Calculated properties

ordered In0.2Ga0.2Al0.6As (Imm2), on the lattice of InGaAl3P5 / r²SCAN / static dielectric constant: 11
B3 beryllium selenide, at 10 GPa / r²SCAN / static dielectric constant: 7
sodium peroxide (NaO) (P-6m2) / r2SCAN+D3(BJ)-ATM / static dielectric constant: 6
Li2Ba2ZrS5 (C2/m) / GGA-PBEsol (remark: doubtful) / static dielectric constant: 34
ordered Ba0.5Sr0.25Ca0.25Se (Cmmm) / GGA-PBEsol / static dielectric constant: 17
MgZn3F8 (Immm) / r2SCAN+D4 / static dielectric constant: 7
KBiIn2I5Cl (P1) / GGA-PBEsol / static dielectric constant: 13
In4Al3P6As (Cm) / r²SCAN / static dielectric constant: 11